First-principles data

interstitial H in a-InGaZnO₄ at a reduced density of 4.75 g/cm³, 168-atom cell, configuration 8 / DD-PBE0 + transition-state theory with r2SCAN prefactors (remark: a learned potential made the glass; the activation energy is too high, to judge by measurements) / common logarithm of the defect's effective diffusion coefficient in cm² s⁻¹, 100 °C, E_F = E_C, trapping at charge -1 included: -31.9 / common logarithm of the defect's effective diffusion coefficient in cm² s⁻¹, 200 °C, E_F = E_C, trapping at charge -1 included: -25.6 / common logarithm of the defect's effective diffusion coefficient in cm² s⁻¹, 300 °C, E_F = E_C, trapping at charge -1 included: -21.5 / common logarithm of the defect's effective diffusion coefficient in cm² s⁻¹, 400 °C, E_F = E_C, trapping at charge -1 included: -18.6